Calculated properties

| compound | symmetry | case | theory | remark | result |
|---|---|---|---|---|---|
| orthorhombic CsRbCaClI3 | Imm2 | - | AM05 | doubtful: it includes the strain energy of another functional's geometry | energy of mixing from Cs2CaClI3 and Rb2CaClI3 in the Immm structure 0.544 meV/atom |
| trigonal TaNbN | P31m | - | PBEsol | without LO-TO splitting | highest zone-center phonon frequency 617 cm-1 |
| monoclinic Nb6AlIn2C3 | Cm | - | HSE06 | - | formation energy -0.6 eV/atom |
| trigonal WVS3Se | P3m1 | +1.5% biaxial strain in the (0001) plane, other dimensions held | PBEsol+DMFT | - | theoretical band gap 0.0 eV |
| CuAlGaS3Br | Cm | +1.5% shear strain between [001] and [010] | PBEsol | - | energy relative to the unstrained cell 0.401 meV/atom; shear stress 0.408 GPa |
| cubic LaPtSb | F-43m | - | r2SCAN | - | density 9.479 g/cm³; mean distance to the nearest neighbour 2.960 Å; lattice constant a 6.835 Å; mean distance from the Pt site to its 8 nearest neighbours 2.960 Å |
| monoclinic Sn3S4Se2 | C2/m | -4.5% uniaxial strain along [010] | PET-MAD-S 1.6+D3(BJ) (machine-learned potential) | without LO-TO splitting | highest zone-center phonon frequency 345 cm-1 |
| RbSnAlF6 | P1 | - | RS-DDH | - | theoretical smallest direct gap 8.185 eV |
| rhombohedral Ba2CaZn3O3S3 | R3 | -4.5% biaxial strain in the (0001) plane | DD-r²SCANH | - | theoretical band gap 4.8 eV |
| rhombohedral MgCdSe2 | R3m | - | PET-OMat-S (machine-learned potential) | - | formation energy -0.9 eV/atom |
| trigonal HgO | P3_221 | +1.5% biaxial strain in the (11-20) plane | HSE06+D3(BJ) | - | theoretical smallest direct gap 2.917 eV; energy relative to the unstrained cell 1.480 meV/atom; mean in-plane stress, positive in tension 0.958 GPa |
| orthorhombic Cd2ZrO4 | Imma | on the lattice of Mg2ZrO4 | r2SCAN | - | lowest optical phonon at the zone centre (negative if imaginary) -72.12 cm⁻¹; mean electronic relative permittivity 4.331; long-wavelength refractive index (mean over directions) 2.081 |